Computed values

monoclinic S3O4Br6 (No. 5)
functional: r²SCAN+D4
V/N: 25.9 Å³/atom

NiInCl3 (P4/mbm)
functional: r²SCAN+U+rVV10
V/N: 22.1 Å³/atom

cubic IrAl3 (No. 223)
functional: PBE
V/N: 14.7 Å³/atom

tetragonal Ti2Ta4Ni2Si (No. 140)
functional: r²SCAN
V/N: 15.4 Å³/atom

tetragonal ordered TlGa0.5Al0.5Se2 (No. 115)
functional: r²SCAN+rVV10
V/N: 25.8 Å³/atom

Ca5Pt2Sn (I4/mcm)
functional: PBE
V/N: 28.1 Å³/atom

LiCoFeO3 (C2/c)
functional: r²SCAN+U
V/N: 9.2 Å³/atom

orthorhombic CsFeSi2O6 (No. 43)
functional: PBE
V/N: 18.4 Å³/atom